First-principles data

gaseous CHBrI2, name: bromodiiodomethane by ωB97X-D3(BJ) => θ(I–C–I) 112 °